Simulation summary

According to MACE-MPA-0 (machine-learned potential), the neutral V_{Rh} defect (site 2 of 2) in orthorhombic Ru-Rh-Al compound RuRh3Al4 in Pmmm, #47 (32 atoms per supercell, pure elements as reference) has an energy of formation of 2.3 eV.
According to GGA-PBEsol, Sn2ZnO3 in Pmn21 has a harmonic mean of the directional hole effective masses of 0.462 m_e and a 50th-percentile optical transition energy of 3.142 eV.
According to r2SCAN+D4, the (010) surface plane of monoclinic gallium aluminum antimonide (GaAl2Sb3) in Cc, #9 (13.0 Å thin film) has a CBM depth below vacuum of 4.1 eV.
At the r²SCAN level, a neutral Sb vacancy in RuSbP in Pmn21 (24-atom cell, from the pure elements) shows an energy of formation of 2.1 eV.
According to r²SCAN, Hg substituting for Al in TiCu2Al in Fm-3m (1 in 8) has a DOS within ~0.4 eV of E_F of 0.395 states/eV per atom.
According to DFT-LDA, BaSr2Mg in P4mm has a DOS within ~0.4 eV of E_F of 1.070 states/eV per atom.
At the r²SCAN level, a (110) film of SrCaAuAg (about 8 Å thick, with Zn for the outermost Ag) shows a work function of 2.8 eV.
At the GGA-PBEsol level, the neutral Zr_{Ni} defect (7-fold site) in hexagonal zirconium nickel germanide (ZrNi3Ge2) in P63/mmc, #194 (36 atoms per supercell, pure elements as reference) shows an energy of formation of 1.3 eV.
At the HSE level, orthorhombic InGaPAs in Pmm2, #25 shows a computed minimum direct band gap of 1.112 eV.
At the HSE level, a Gd2S3-type scandium oxide(100) slab (8.4 Å thin film) shows a valence band maximum below the vacuum level of 7.4 eV.
According to BEEF-vdW, a neutral Ge interstitial in BaMg4Ge3 in P4/mmm (32-atom cell) has a DOS within ~0.4 eV of E_F of 0.225 states/eV per atom.
According to GGA-PBEsol, cubic calcium aluminum fluoride (CaAlF6) in Fm-3m, #225 has a bulk modulus B_0 of 61 GPa.